Simulation summary

## Tl3Cu2PdBr8 [P-3m1]
r2SCAN+U+rVV10 results
⟨V$_{Bader}$⟩(Tl): 32.1 Å^3
⟨V$_{Bader}$⟩(Cu): 14.9 Å^3
⟨V$_{Bader}$⟩(Pd): 15.7 Å^3
⟨V$_{Bader}$⟩(Br): 33.4 Å^3

## SrLaAuTe$_{3}$ [No. 62]
r2SCAN+rVV10 results
⟨V$_{Bader}$⟩(Sr): 20.8 Å^3
⟨V$_{Bader}$⟩(La): 22.6 Å^3
⟨V$_{Bader}$⟩(Au): 26.8 Å^3
⟨V$_{Bader}$⟩(Te): 40.9 Å^3

## PdPt$_{4}$Sb [No. 2]
DFT-r2SCAN results
⟨V$_{Bader}$⟩(Pd): 14.4 Å^3
⟨V$_{Bader}$⟩(Pt): 16.9 Å^3
⟨V$_{Bader}$⟩(Sb): 15.1 Å^3

## Sc$_{6}$CoIr$_{5}$ [No. 65]
DFT-r2SCAN results
⟨V$_{Bader}$⟩(Sc): 9.6 Å^3
⟨V$_{Bader}$⟩(Co): 17.5 Å^3
⟨V$_{Bader}$⟩(Ir): 24.4 Å^3

## NaAcOBr$_{2}$ [No. 129]
r2SCAN+rVV10 results
⟨V$_{Bader}$⟩(Na): 9.6 Å^3
⟨V$_{Bader}$⟩(Ac): 22.9 Å^3
⟨V$_{Bader}$⟩(O): 13.7 Å^3
⟨V$_{Bader}$⟩(Br): 39.2 Å^3

## Mo6PCl17 [Imm2]
r2SCAN+U+rVV10 results
⟨V$_{Bader}$⟩(Mo): 13.4 Å^3
⟨V$_{Bader}$⟩(P): 22.2 Å^3
⟨V$_{Bader}$⟩(Cl): 28.2 Å^3

## FeNi$_{6}$Cu [No. 123]
DFT-r2SCAN results
⟨V$_{Bader}$⟩(Fe): 9.9 Å^3
⟨V$_{Bader}$⟩(Ni): 10.9 Å^3
⟨V$_{Bader}$⟩(Cu): 10.6 Å^3

## BaEr$_{2}$S$_{4}$ [No. 62]
DFT-r2SCAN results
⟨V$_{Bader}$⟩(Ba): 25.7 Å^3
⟨V$_{Bader}$⟩(Er): 15.0 Å^3
⟨V$_{Bader}$⟩(S): 30.2 Å^3

## SiTeSe [No. 12]
r2SCAN+rVV10 results
⟨V$_{Bader}$⟩(Si): 12.5 Å^3
⟨V$_{Bader}$⟩(Te): 41.6 Å^3
⟨V$_{Bader}$⟩(Se): 34.3 Å^3

## K$_{8}$I$_{3}$Br$_{4}$Cl [No. 166]
r2SCAN+rVV10 results
⟨V$_{Bader}$⟩(K): 22.4 Å^3
⟨V$_{Bader}$⟩(I): 59.2 Å^3
⟨V$_{Bader}$⟩(Br): 49.1 Å^3
⟨V$_{Bader}$⟩(Cl): 44.5 Å^3

## LaMgIn$_{2}$Al [No. 119]
DFT-r2SCAN results
⟨V$_{Bader}$⟩(La): 26.5 Å^3
⟨V$_{Bader}$⟩(Mg): 7.4 Å^3
⟨V$_{Bader}$⟩(In): 35.7 Å^3
⟨V$_{Bader}$⟩(Al): 20.7 Å^3

## CrZn$_{2}$Al [No. 123]
DFT-r2SCAN results
⟨V$_{Bader}$⟩(Cr): 13.3 Å^3
⟨V$_{Bader}$⟩(Zn): 15.8 Å^3
⟨V$_{Bader}$⟩(Al): 11.7 Å^3

## Y2CuGe3 [Fmmm]
DFT-r2SCAN results
⟨V$_{Bader}$⟩(Y): 16.3 Å^3
⟨V$_{Bader}$⟩(Cu): 17.3 Å^3
⟨V$_{Bader}$⟩(Ge): 23.1 Å^3

## Fe$_{2}$Ni$_{5}$Si [No. 55]
DFT-r2SCAN results
⟨V$_{Bader}$⟩(Fe): 10.1 Å^3
⟨V$_{Bader}$⟩(Ni): 11.2 Å^3
⟨V$_{Bader}$⟩(Si): 11.6 Å^3

## LaSc$_{2}$Zn$_{9}$ [No. 166]
DFT-r2SCAN results
⟨V$_{Bader}$⟩(La): 22.2 Å^3
⟨V$_{Bader}$⟩(Sc): 12.6 Å^3
⟨V$_{Bader}$⟩(Zn): 17.6 Å^3

## Ni$_{3}$CuSi$_{6}$ [No. 166]
DFT-r2SCAN results
⟨V$_{Bader}$⟩(Ni): 13.2 Å^3
⟨V$_{Bader}$⟩(Cu): 13.2 Å^3
⟨V$_{Bader}$⟩(Si): 13.0 Å^3